r2SCAN with HSE06 band edges run on Sr2ZnMoO6 (I4/m), Al on Zn's site (remark: further charges may be stable) finished: unpaired electron count at charge +1 = 0.00, unpaired electron count at charge 0 = 1
r2SCAN with HSE06 band edges run on SrMgP3O2N5 (P2_1/c, no. 14), Sr-site Li (Li(Sr)) (remark: further charges may be stable) finished: unpaired electron count at charge 0 = 1, unpaired electron count at charge -1 = 0.00
r2SCAN+rVV10 with HSE06 band edges run on chalcopyrite MgSnSb2, native Sn interstitial (Sn(i)) (remark: further charges may be stable) finished: unpaired electron count at charge +2 = 0.00, unpaired electron count at charge +1 = 1, unpaired electron count at charge 0 = 0.00
r2SCAN+rVV10 with HSE06 band edges run on C2H9BKN (P2_1/c, no. 14), N-site Si (Si(N)) finished: unpaired electron count at charge +1 = 0.00, unpaired electron count at charge 0 = 1, unpaired electron count at charge -1 = 0.00